K3NaNb4O12 (Im-3m), -1.2% biaxial strain in the (111) plane by GGA-PBEsol -> V/N 12.4 Å3/atom
Mo3Co4Ni5 (P4/mmm), -2.25% uniaxial strain parallel to [110] by r2SCAN meta-GGA -> calculated VBM–CBM gap 0.00 eV